compound  system  theory  result
transition state in the aqueous oxidation of the Si-Ge bond of SiH(GeH3)(OH)-GeH3 (a cluster model of SiGe) by ClO⁻  3 further explicit waters, etchant at 1 mol/L, one-step oxidation; at this point: Si-O forms, Ge-O forms, Si-Ge breaks and O-Cl breaks  ωB97M-V/SMD//B3LYP-D4  Si-Ge Wiberg bond order (bond to the leaving group) 0.93; intrinsic atomic orbital charge on the central Si 0.78 e; intrinsic atomic orbital charge on the leaving Ge 0.17 e; Si-O Wiberg bond order (forming bond) 0.17
first intermediate in the aqueous cleavage of the Si-Ge bond of Si(GeH₃)₂(OH)-GeH₃ (a cluster model of SiGe) by OH⁻ with N(CH₃)₄⁺  3 further explicit waters, etchant at 1 mol/L, its parts already together, associative path; at this point: adduct  ωB97M-V/SMD//B3LYP-D4  Si-Ge Wiberg bond order (bond to the leaving group) 0.89; intrinsic atomic orbital charge on the central Si 0.91 e; intrinsic atomic orbital charge on the leaving Ge 0.12 e
the first intermediate in the aqueous cleavage of the Si-Ge bond of Si(OH)3-GeH3 (a cluster model of SiGe) by OH⁻ with N(CH3)4⁺  3 further explicit waters, etchant at 1 mol/L, its parts already together, associative path; at this point: adduct  ωB97M-V/SMD//B3LYP-D4  Si-Ge Wiberg bond order (bond to the leaving group) 0.65; intrinsic atomic orbital charge on the central Si 1.66 e; intrinsic atomic orbital charge on the leaving Ge -0.08 e
first intermediate in the dissolution of SiGe in water, hydrolysing the Si-Ge bond of the cluster model Si(OH)₃-Ge(SiH₃)₃  3 further explicit waters, in pure water, associative path; at this point: adduct  ωB97M-V/SMD//B3LYP-D4  Si-Ge Wiberg bond order (bond to the leaving group) 0.82; intrinsic atomic orbital charge on the central Si 1.59 e; intrinsic atomic orbital charge on the leaving Ge -0.38 e
first transition state (TS1) in the aqueous reaction of F⁻ with Si(GeH₃)(OH)₂-GeH₃ (SiGe model cluster, Si-Ge scission)  2 further explicit waters, etchant at 1 mol/L, associative path; at this point: Si-F forms  ωB97M-V/SMD//B3LYP-D4  Si-Ge Wiberg bond order (bond to the leaving group) 0.87; intrinsic atomic orbital charge on the central Si 1.23 e; intrinsic atomic orbital charge on the leaving Ge 0.13 e; Si-F Wiberg bond order (forming bond) 0.22